Relaxed structures from a DFT study of these cases:
- an O vacancy with added 2 H near the interface of orthorhombic Hf0.5Zr0.5O2(100) on amorphous SiO2
- an O vacancy near the interface of orthorhombic Hf0.5Zr0.5O2(100) on amorphous SiO2

They can include metastable forms and reference structures, such as a clean host or a free molecule. Learned potentials proposed many of the starting structures, and made any amorphous part.

A periodic cell (H2Hf25O173Si37Zr25, charge -3, net moment 1 μB), relaxed in r2SCAN:
262
Lattice="11.3069 0 0 0.0483 11.343 0 0 0 25.8547" pbc="T T T"
O 11.225 10.217 0.046
O 2.891 5.963 0.128
O 9.712 7.963 0.065
O 6.755 0.992 0.184
O 9.331 1.838 0.227
O 4.945 7.593 0.221
O 7.285 8.781 0.25
O 0.391 6.78 0.285
O 4.879 4.072 0.357
O 2.477 10.896 0.375
Zr 9.133 4.093 0.891
Zr 2.414 1.83 0.965
Hf 1.107 4.985 1.005
Hf 3.577 9.292 1.125
Zr 11.316 8.564 1.243
Zr 4.64 5.775 1.304
Zr 6.86 10.599 1.333
Hf 10.485 0.608 1.436
Hf 5.91 2.753 1.363
Hf 8.228 7.328 1.471
O 8.841 10.76 1.73
O 4.25 1.569 1.756
O 10.956 3.602 1.763
O 6.599 6.151 1.787
O 1.903 8.393 1.884
O 0.964 1.071 2.447
O 7.69 3.285 2.396
O 2.031 3.393 2.425
O 5.278 10.063 2.409
O 9.039 5.498 2.459
O 3.144 5.582 2.634
O 9.913 7.929 2.608
O 6.479 0.992 2.749
O 4.21 7.859 2.683
O 11.06 10.233 2.687
O 5.246 4.059 2.946
O 0.672 6.096 2.91
O 7.463 8.837 2.892
O 3.012 10.674 3.007
O 9.799 1.609 3.095
Zr 4.602 0.489 3.623
Zr 0.24 2.853 3.619
Zr 7.135 5.169 3.597
Zr 2.485 7.313 3.695
Zr 9.277 9.733 3.717
Hf 7.948 1.834 4.013
Hf 3.395 4.067 4
Hf 10.28 6.305 4.012
Hf 5.665 8.555 4.02
Hf 1.275 10.88 3.989
O 3.433 1.945 4.388
O 10.32 4.229 4.496
O 5.896 6.524 4.539
O 1.253 8.786 4.481
O 8.121 11.135 4.534
O 0.514 1.276 5.015
O 7.324 3.561 5.046
O 5.088 10.343 5.033
O 2.734 5.796 5.138
O 9.583 8.132 5.065
O 1.648 3.548 5.217
O 8.508 5.853 5.245
O 6.187 1.318 5.308
O 3.967 8.077 5.279
O 10.741 10.392 5.268
O 9.188 2.024 5.742
O 4.536 4.101 5.712
O 0.182 6.534 5.701
O 7.013 8.855 5.658
O 2.477 11.052 5.714
Zr 2.322 1.796 6.269
Zr 9.075 4.1 6.308
Zr 0.099 8.641 6.264
Zr 6.859 10.927 6.298
Zr 4.747 6.156 6.372
Hf 10.374 0.647 6.605
Hf 8.204 7.5 6.584
Hf 3.676 9.642 6.615
Hf 5.89 2.905 6.656
Hf 1.369 5.139 6.657
H 6.3 4.948 6.783
O 4.152 1.645 7.108
O 1.928 8.553 7.126
O 10.928 3.997 7.164
O 8.711 10.84 7.155
H 6.43 6.772 7.288
O 0.834 1.134 7.586
O 5.412 10.234 7.643
O 9.921 7.99 7.656
O 7.708 3.366 7.769
O 3.105 5.611 7.751
O 8.686 5.769 7.814
O 11.065 10.232 7.83
O 1.984 3.369 7.927
O 4.254 8.005 7.941
O 6.573 1.127 7.957
O 0.722 6.283 8.338
O 7.546 8.646 8.342
O 9.786 1.73 8.44
O 3.074 10.833 8.387
O 5.202 3.614 8.525
Zr 6.694 5.25 8.659
Zr 4.752 0.705 8.928
Zr 0.15 2.908 8.941
Zr 2.492 7.435 8.877
Zr 9.236 9.8 8.892
Hf 1.237 10.864 9.137
Hf 10.151 6.445 9.181
Hf 3.39 4.077 9.342
Hf 5.71 8.741 9.291
Hf 7.916 2.008 9.365
O 1.234 8.812 9.667
O 10.289 4.393 9.802
O 5.726 6.719 9.782
O 3.498 1.968 10.009
O 8.31 11.322 10.009
O 0.65 1.25 10.11
O 9.608 8.219 10.244
O 5.186 10.522 10.231
O 2.728 5.888 10.297
O 10.732 10.435 10.372
O 7.261 3.773 10.465
O 8.466 6.054 10.466
O 6.194 1.503 10.626
O 1.597 3.603 10.623
O 3.882 8.28 10.632
O 11.329 6.611 11.001
O 7.023 9.005 10.994
O 9.173 2.267 11.126
O 4.628 4.349 11.06
O 2.262 10.87 11.16
Zr 0.138 8.72 11.432
Zr 2.175 1.592 11.515
Zr 8.996 4.361 11.485
Zr 4.485 6.464 11.462
Hf 9.964 0.47 11.651
Zr 6.744 11.013 11.671
Hf 1.234 5.329 11.843
Hf 8.239 7.603 11.846
Hf 5.917 3.118 12.062
O 6.404 6.392 12.228
Hf 3.348 9.54 12.32
O 1.798 8.294 12.366
O 10.859 4.062 12.503
O 0.243 1.539 12.613
O 8.46 11.188 12.629
O 2.993 5.875 12.858
O 9.9 8.236 12.898
O 3.446 1.056 13.011
O 10.97 10.402 12.959
O 6.073 1.336 13.129
O 8.795 5.865 13.054
O 5.154 10.447 13.095
O 4.63 7.78 13.249
O 1.888 3.332 13.266
O 7.446 3.852 13.269
Si 0.269 2.94 13.386
O 4.541 3.492 13.595
Si 6.123 7.277 13.621
O 7.304 8.327 13.587
Si 4.789 0.569 13.773
O 0.773 5.907 13.791
Si 10.333 9.346 14.012
Si 7.814 5.194 14.169
O 2.72 9.914 14.228
Si 2.252 6.178 14.331
Si 3.16 3.573 14.369
O 6.509 6.07 14.692
O 11.06 2.757 14.867
O 0.284 8.807 14.868
O 9.193 9.651 15.134
O 2.864 4.936 15.19
O 2.495 7.482 15.241
Si 1.867 8.982 15.201
O 4.77 0.723 15.414
O 2.858 2.416 15.483
O 8.7 4.989 15.521
O 0.362 0.331 15.969
Si 11.086 1.817 16.169
Si 4.098 1.878 16.354
O 9.517 7.381 16.47
O 9.53 1.632 16.578
O 5.066 3.187 16.56
Si 9.207 8.974 16.612
Si 9.416 5.79 16.733
O 1.771 9.592 16.738
O 10.823 5.051 17.077
Si 0.525 10.536 17.145
O 0.567 2.664 17.304
O 7.509 3.08 17.363
O 7.776 9.159 17.418
O 10.423 9.73 17.402
Si 6.046 3.589 17.774
O 3.663 1.436 17.868
Si 8.732 2.182 17.86
Si 11.11 3.834 18.12
O 8.649 5.581 18.131
O 6.103 5.163 18.181
O 0.741 0.057 18.502
O 8.156 0.918 18.669
O 9.766 3.106 18.714
Si 7.076 8.915 18.884
Si 7.353 5.814 19.025
O 5.572 2.738 19.066
O 5.461 9.041 19.171
Si 4.246 1.853 19.339
O 0.693 4.334 19.346
O 7.332 7.389 19.307
O 1.317 6.9 19.686
O 7.773 9.961 19.9
Si 8.454 0.05 19.993
O 0.62 9.383 19.997
Si 0.316 10.953 19.982
O 4.683 0.517 20.112
O 10.062 11.175 20.188
O 3.302 2.665 20.396
O 7.487 5.064 20.442
Si 1.184 5.442 20.384
O 3.113 8.718 20.444
Si 1.57 8.24 20.567
Si 4.721 8.783 20.618
O 2.65 5.098 20.933
O 0.996 0.431 21.144
O 7.945 0.897 21.242
O 5.095 4.355 21.217
O 5.239 7.437 21.352
Si 3.581 3.902 21.451
Si 4.684 0.159 21.7
Si 6.597 4.613 21.716
O 0.189 5.548 21.657
O 5.117 9.943 21.682
O 1.033 7.977 22.072
O 7.243 3.253 22.272
O 3.256 0.374 22.35
Si 7.226 1.657 22.441
O 5.716 1.091 22.516
Si 1.693 0.638 22.581
O 6.524 5.766 22.845
Si 0.457 6.648 22.838
Si 5.483 7.014 22.911
O 3.381 3.657 23.036
O 1.405 2.13 23.132
O 4.099 6.653 23.627
O 10.412 6.799 23.688
O 1.235 10.899 23.676
O 8.062 1.342 23.78
O 1.649 6.228 23.811
O 6.175 8.216 23.754
Si 2.509 2.836 24.152
Si 2.848 6.939 24.673
O 3.305 1.694 24.938
O 2.691 8.468 25.143
Si 7.919 1.839 25.3
Si 10.202 6.447 25.29
Si 5.891 8.633 25.285
Si 1.165 11.054 25.28
O 1.877 3.568 25.49
O 10.717 4.808 25.516
O 7.424 3.347 25.611
O 5.224 10.059 25.659
O 0.612 1.189 25.762
O 8.643 5.887 25.756

A periodic cell (H2Hf25O173Si37Zr25, charge -4), relaxed in r2SCAN:
262
Lattice="11.3069 0 0 0.0483 11.343 0 0 0 25.8547" pbc="T T T"
O 11.217 10.23 0.035
O 2.892 5.957 0.101
O 9.717 7.958 0.077
O 6.751 0.977 0.197
O 9.33 1.831 0.2
O 4.938 7.577 0.215
O 4.872 4.054 0.347
O 0.406 6.786 0.266
O 7.286 8.757 0.272
O 2.477 10.889 0.37
Zr 9.143 4.08 0.854
Zr 2.409 1.837 0.972
Hf 1.111 5.008 1.043
Hf 3.58 9.29 1.129
Zr 11.307 8.566 1.229
Zr 4.627 5.757 1.296
Zr 6.866 10.566 1.346
Hf 10.489 0.625 1.432
Hf 5.905 2.745 1.369
Hf 8.223 7.287 1.535
O 10.984 3.566 1.734
O 8.854 10.788 1.722
O 4.243 1.56 1.757
O 6.577 6.139 1.783
O 1.907 8.385 1.868
O 0.97 1.073 2.446
O 7.674 3.275 2.399
O 2.037 3.378 2.441
O 9.097 5.427 2.406
O 5.253 10.045 2.395
O 3.093 5.567 2.593
O 9.935 7.96 2.617
O 4.204 7.831 2.691
O 11.071 10.249 2.675
O 6.472 0.975 2.76
O 5.22 4.066 2.935
O 0.641 6.104 2.902
O 7.457 8.943 2.881
O 3.002 10.667 3.001
O 9.794 1.613 3.099
Zr 4.597 0.467 3.619
Zr 0.222 2.866 3.616
Zr 7.163 5.207 3.59
Zr 2.45 7.302 3.672
Zr 9.28 9.759 3.695
Hf 7.935 1.841 4.011
Hf 3.396 4.061 3.986
Hf 10.17 6.33 3.988
Hf 5.689 8.5 4.018
Hf 1.272 10.889 3.984
O 3.435 1.94 4.388
O 10.306 4.221 4.505
O 1.256 8.795 4.476
O 5.856 6.478 4.571
O 8.133 11.146 4.556
O 0.515 1.282 5.016
O 5.096 10.323 5.021
O 7.315 3.558 5.059
O 2.735 5.793 5.114
O 9.552 8.163 5.083
O 1.64 3.552 5.216
O 6.18 1.309 5.31
O 8.504 5.825 5.297
O 3.965 8.068 5.293
O 10.749 10.399 5.263
O 9.186 2.019 5.749
O 4.507 4.084 5.734
O 0.16 6.551 5.685
O 6.991 8.834 5.675
O 2.485 11.055 5.711
Zr 0.09 8.637 6.242
Zr 2.325 1.805 6.257
Zr 9.073 4.082 6.315
Zr 6.859 10.917 6.288
Zr 4.717 6.15 6.381
Hf 10.377 0.644 6.596
Hf 5.888 2.899 6.645
Hf 1.335 5.152 6.619
Hf 8.2 7.495 6.592
Hf 3.677 9.637 6.599
H 6.271 4.935 6.802
O 4.152 1.631 7.104
O 1.92 8.556 7.124
O 10.928 4.001 7.171
O 8.713 10.838 7.159
H 6.418 6.767 7.295
O 0.834 1.136 7.584
O 5.405 10.232 7.639
O 3.061 5.621 7.723
O 9.916 7.992 7.666
O 7.705 3.364 7.778
O 8.665 5.773 7.843
O 11.066 10.232 7.829
O 1.989 3.366 7.921
O 6.583 1.114 7.957
O 4.246 8.004 7.958
O 0.704 6.288 8.336
O 9.789 1.735 8.447
O 7.545 8.658 8.353
O 3.074 10.834 8.394
O 5.213 3.566 8.539
Zr 6.673 5.236 8.673
Zr 4.752 0.716 8.915
Zr 0.161 2.914 8.934
Zr 2.47 7.439 8.861
Zr 9.24 9.802 8.886
Hf 1.238 10.871 9.127
Hf 10.14 6.449 9.181
Hf 3.401 4.096 9.309
Hf 5.708 8.753 9.29
Hf 7.918 2.009 9.358
O 1.236 8.82 9.674
O 10.293 4.395 9.809
O 5.755 6.742 9.802
O 3.506 1.976 10.014
O 8.317 11.325 10.022
O 0.66 1.257 10.108
O 5.196 10.535 10.23
O 2.74 5.903 10.288
O 9.604 8.226 10.255
O 10.736 10.442 10.373
O 7.267 3.78 10.468
O 8.474 6.057 10.489
O 6.202 1.512 10.631
O 1.604 3.617 10.615
O 3.889 8.295 10.653
O 0.031 6.621 11
O 7.02 9.014 11.014
O 9.171 2.271 11.134
O 4.638 4.362 11.051
O 2.268 10.877 11.166
Zr 0.136 8.727 11.429
Zr 2.184 1.602 11.504
Zr 9.004 4.363 11.489
Zr 4.495 6.475 11.456
Hf 9.958 0.474 11.649
Zr 6.746 11.022 11.669
Hf 1.242 5.336 11.828
Hf 8.235 7.608 11.852
Hf 5.921 3.126 12.047
O 6.408 6.388 12.244
Hf 3.345 9.547 12.32
O 1.791 8.31 12.382
O 10.867 4.071 12.5
O 0.245 1.545 12.611
O 8.46 11.194 12.641
O 2.992 5.888 12.851
O 9.9 8.24 12.904
O 3.442 1.069 13.02
O 10.968 10.411 12.963
O 6.071 1.345 13.131
O 8.801 5.867 13.069
O 5.15 10.454 13.097
O 1.895 3.341 13.261
O 7.449 3.851 13.274
O 4.632 7.776 13.267
Si 0.278 2.946 13.377
O 4.548 3.507 13.593
Si 6.123 7.272 13.635
O 7.306 8.32 13.608
Si 4.787 0.577 13.77
O 0.774 5.914 13.785
Si 10.331 9.354 14.011
Si 7.815 5.191 14.172
O 2.722 9.925 14.242
Si 2.251 6.191 14.322
Si 3.166 3.588 14.361
O 6.512 6.064 14.707
O 11.075 2.769 14.862
O 0.278 8.822 14.881
O 9.188 9.654 15.135
O 2.868 4.95 15.182
O 2.483 7.49 15.246
Si 1.863 8.993 15.206
O 4.77 0.731 15.416
O 2.864 2.436 15.484
O 8.699 4.981 15.53
O 0.359 0.336 15.965
Si 11.097 1.828 16.16
Si 4.1 1.888 16.351
O 9.513 7.38 16.476
O 9.539 1.652 16.569
O 5.08 3.188 16.567
Si 9.202 8.974 16.608
Si 9.418 5.787 16.734
O 1.762 9.602 16.748
O 10.829 5.056 17.08
Si 0.511 10.545 17.146
O 0.58 2.672 17.297
O 7.518 3.067 17.388
O 7.769 9.157 17.414
O 10.412 9.734 17.404
Si 6.054 3.579 17.787
O 3.655 1.45 17.865
Si 8.754 2.178 17.867
Si 11.125 3.837 18.119
O 8.658 5.571 18.137
O 6.111 5.154 18.194
O 0.697 0.086 18.498
O 8.207 0.898 18.67
O 9.786 3.104 18.719
Si 7.074 8.908 18.88
Si 7.363 5.807 19.032
O 5.575 2.723 19.073
O 5.461 9.025 19.171
Si 4.239 1.85 19.34
O 0.711 4.334 19.343
O 7.344 7.384 19.302
O 1.329 6.897 19.684
O 7.763 9.956 19.898
Si 8.466 0.033 20.004
O 0.682 9.399 19.955
Si 0.322 10.956 19.985
O 4.662 0.5 20.096
O 10.064 11.116 20.231
O 3.309 2.665 20.403
O 7.497 5.061 20.45
Si 1.193 5.441 20.389
O 3.133 8.685 20.474
Si 1.58 8.236 20.568
Si 4.739 8.768 20.63
O 2.659 5.095 20.937
O 0.995 0.446 21.141
O 7.946 0.894 21.235
O 5.105 4.352 21.218
O 5.283 7.432 21.356
Si 3.59 3.901 21.463
O 0.187 5.552 21.649
Si 4.678 0.152 21.689
Si 6.606 4.607 21.723
O 5.133 9.942 21.677
O 0.989 7.994 22.052
O 3.251 0.358 22.339
O 7.255 3.245 22.267
Si 7.222 1.649 22.439
O 5.706 1.101 22.487
Si 1.693 0.647 22.584
Si 0.446 6.656 22.835
O 6.538 5.752 22.855
Si 5.503 7.007 22.923
O 3.393 3.658 23.043
O 1.417 2.143 23.123
O 4.107 6.65 23.61
O 10.405 6.8 23.686
O 1.23 10.908 23.671
O 8.04 1.317 23.779
O 1.662 6.245 23.774
O 6.194 8.205 23.763
Si 2.515 2.84 24.165
Si 2.853 6.943 24.661
O 3.305 1.684 24.931
O 2.7 8.473 25.119
Si 7.903 1.822 25.303
Si 10.198 6.45 25.297
Si 5.903 8.615 25.3
Si 1.165 11.057 25.28
O 1.89 3.571 25.499
O 10.728 4.815 25.516
O 7.405 3.331 25.6
O 8.641 5.883 25.743
O 5.23 10.043 25.652
O 0.621 1.196 25.754

A periodic cell (H2Hf25O173Si37Zr25, charge -1, net moment 1 μB), relaxed in r2SCAN:
262
Lattice="11.3069 0 0 0.0483 11.343 0 0 0 25.8547" pbc="T T T"
O 9.697 7.996 0.009
O 11.2 10.264 0.026
O 6.736 1.067 0.153
O 2.881 6.007 0.163
O 4.946 7.651 0.228
O 7.269 8.842 0.246
O 9.314 1.882 0.269
O 0.354 6.783 0.311
O 4.886 4.126 0.4
O 2.454 10.923 0.37
Zr 9.117 4.128 0.941
Zr 2.424 1.846 0.956
Hf 1.099 4.979 0.962
Hf 3.565 9.317 1.097
Zr 11.32 8.605 1.197
Zr 4.649 5.846 1.31
Zr 6.843 10.695 1.28
Hf 10.475 0.615 1.431
Hf 5.913 2.784 1.361
Hf 8.242 7.409 1.404
O 8.81 10.744 1.726
O 4.261 1.594 1.76
O 10.918 3.684 1.815
O 6.602 6.208 1.864
O 1.884 8.431 1.886
O 0.951 1.093 2.449
O 7.697 3.325 2.419
O 2.026 3.419 2.425
O 5.332 10.078 2.41
O 8.911 5.616 2.567
O 9.929 7.931 2.556
O 6.491 1.026 2.733
O 3.208 5.588 2.67
O 4.189 7.902 2.667
O 11.05 10.242 2.676
O 0.71 6.112 2.928
O 5.293 4.035 3.005
O 7.499 8.684 2.955
O 3.027 10.707 3
O 9.796 1.621 3.095
Zr 4.614 0.511 3.624
Zr 0.258 2.86 3.624
Zr 7.084 5.122 3.649
Zr 2.466 7.33 3.662
Zr 9.281 9.714 3.72
Hf 7.959 1.823 4.023
Hf 3.418 4.072 4.024
Hf 10.327 6.305 4.012
Hf 5.661 8.589 3.992
Hf 1.275 10.886 3.978
O 3.461 1.969 4.409
O 10.318 4.25 4.503
O 5.857 6.512 4.51
O 1.255 8.795 4.481
O 8.112 11.121 4.511
O 0.517 1.283 5.017
O 9.606 8.113 5.045
O 5.08 10.35 5.028
O 7.308 3.571 5.056
O 2.772 5.815 5.145
O 1.664 3.56 5.219
O 8.464 5.869 5.216
O 6.198 1.311 5.311
O 3.968 8.092 5.262
O 10.737 10.392 5.26
O 7.009 8.85 5.642
O 9.183 2.028 5.745
O 4.617 4.17 5.736
O 0.198 6.53 5.706
O 2.472 11.056 5.705
Zr 2.314 1.791 6.281
Zr 9.077 4.109 6.307
Zr 4.635 6.255 6.317
Zr 0.107 8.648 6.271
Zr 6.859 10.913 6.301
Hf 10.372 0.64 6.609
Hf 8.199 7.508 6.578
Hf 3.668 9.664 6.622
Hf 5.875 2.875 6.69
Hf 1.354 5.131 6.671
O 4.144 1.634 7.114
H 6.51 6.648 7.07
O 1.942 8.546 7.122
O 8.711 10.823 7.144
O 10.921 3.989 7.167
O 0.834 1.121 7.592
O 9.928 7.965 7.646
O 5.409 10.225 7.646
O 3.085 5.613 7.722
O 7.697 3.361 7.756
O 8.666 5.746 7.81
O 11.061 10.221 7.825
O 1.984 3.356 7.932
H 5.25 5.61 7.916
O 4.282 7.962 7.893
O 6.573 1.106 7.961
O 0.724 6.268 8.345
O 7.54 8.621 8.313
O 9.784 1.715 8.434
O 3.073 10.812 8.386
O 5.217 3.548 8.561
Zr 6.795 5.174 8.813
Zr 2.502 7.422 8.883
Zr 9.235 9.775 8.893
Zr 4.757 0.69 8.951
Zr 0.158 2.881 8.953
Hf 1.234 10.838 9.15
Hf 10.164 6.427 9.181
Hf 5.717 8.727 9.293
Hf 7.927 1.96 9.365
Hf 3.392 4.021 9.37
O 1.22 8.782 9.65
O 10.289 4.367 9.796
O 5.779 6.709 9.774
O 3.487 1.941 10.019
O 8.307 11.297 9.992
O 0.633 1.224 10.12
O 9.603 8.183 10.229
O 5.174 10.502 10.24
O 2.736 5.851 10.279
O 7.278 3.746 10.432
O 8.442 6.006 10.428
O 10.725 10.402 10.369
O 6.199 1.481 10.635
O 1.602 3.572 10.627
O 3.887 8.243 10.575
O 4.659 4.337 11.047
O 11.312 6.572 11.002
O 7.033 8.992 10.964
O 9.166 2.241 11.134
O 2.249 10.839 11.152
Zr 0.139 8.688 11.439
Zr 2.164 1.553 11.542
Zr 9.024 4.328 11.492
Zr 4.481 6.442 11.455
Hf 9.981 0.441 11.662
Zr 6.744 10.989 11.687
Hf 8.232 7.577 11.832
Hf 1.239 5.306 11.851
Hf 5.915 3.087 12.099
O 6.399 6.372 12.211
O 1.821 8.243 12.317
Hf 3.354 9.516 12.32
O 10.868 4.033 12.503
O 0.244 1.514 12.626
O 8.464 11.162 12.619
O 3.01 5.841 12.851
O 9.888 8.215 12.881
O 3.453 1.01 13.005
O 8.795 5.84 13.026
O 10.976 10.364 12.95
O 6.074 1.306 13.141
O 5.165 10.416 13.099
O 4.63 7.769 13.213
O 1.889 3.301 13.27
O 7.452 3.837 13.254
Si 0.27 2.914 13.407
O 4.531 3.455 13.576
Si 6.121 7.262 13.604
O 7.299 8.315 13.55
Si 4.792 0.532 13.791
O 0.791 5.88 13.783
Si 10.331 9.312 14.013
Si 7.822 5.182 14.165
O 2.705 9.882 14.194
Si 2.27 6.148 14.331
Si 3.159 3.537 14.38
O 6.51 6.058 14.669
O 0.292 8.751 14.835
O 11.049 2.737 14.878
O 9.198 9.631 15.13
O 2.878 4.906 15.187
O 2.52 7.461 15.219
Si 1.866 8.949 15.188
O 4.768 0.694 15.423
O 2.86 2.376 15.482
O 8.708 4.988 15.506
O 0.363 0.316 15.97
Si 11.074 1.796 16.187
Si 4.1 1.854 16.369
O 5.058 3.174 16.547
O 9.519 7.374 16.458
O 9.52 1.604 16.59
Si 9.212 8.966 16.619
Si 9.418 5.785 16.733
O 1.778 9.568 16.71
O 10.818 5.037 17.07
Si 0.542 10.518 17.142
O 0.556 2.647 17.316
O 7.501 3.09 17.331
O 7.785 9.161 17.424
O 10.441 9.714 17.395
Si 6.04 3.596 17.759
O 3.671 1.419 17.88
Si 8.709 2.182 17.855
Si 11.096 3.823 18.123
O 8.641 5.585 18.124
O 6.098 5.171 18.164
O 0.796 0.014 18.499
O 8.097 0.939 18.672
O 9.745 3.105 18.708
Si 7.079 8.925 18.892
Si 7.343 5.822 19.016
O 5.569 2.755 19.057
O 5.464 9.064 19.18
Si 4.255 1.859 19.346
O 0.679 4.331 19.346
O 7.319 7.394 19.308
O 1.288 6.908 19.688
O 7.788 9.968 19.906
Si 8.448 0.07 19.982
Si 0.317 10.959 19.974
O 4.712 0.539 20.133
O 0.569 9.382 20.056
O 10.068 11.241 20.122
O 3.3 2.67 20.395
O 7.479 5.072 20.435
Si 1.172 5.443 20.376
O 3.093 8.737 20.419
Si 1.556 8.244 20.571
Si 4.7 8.799 20.611
O 2.642 5.11 20.925
O 0.999 0.446 21.132
O 5.087 4.374 21.208
O 7.967 0.901 21.254
Si 3.576 3.916 21.435
O 5.203 7.448 21.353
Si 4.693 0.169 21.716
Si 6.588 4.628 21.706
O 0.192 5.533 21.665
O 5.084 9.945 21.696
O 1.07 7.955 22.094
O 7.223 3.267 22.275
O 3.265 0.417 22.364
Si 7.236 1.67 22.436
Si 1.695 0.66 22.561
O 5.741 1.071 22.551
O 6.507 5.779 22.843
Si 0.462 6.633 22.836
Si 5.469 7.028 22.902
O 3.38 3.678 23.029
O 1.4 2.144 23.139
O 4.092 6.681 23.654
O 10.408 6.785 23.683
O 1.232 10.927 23.668
O 8.094 1.395 23.782
O 6.17 8.231 23.75
O 1.627 6.22 23.855
Si 2.51 2.856 24.133
Si 2.833 6.954 24.678
O 3.309 1.731 24.952
O 2.664 8.483 25.165
Si 7.931 1.904 25.285
Si 10.198 6.453 25.275
Si 5.879 8.682 25.261
Si 1.149 11.099 25.26
O 1.874 3.591 25.482
O 10.692 4.805 25.518
O 7.441 3.409 25.63
O 5.211 10.109 25.641
O 0.598 1.227 25.772
O 8.644 5.908 25.807
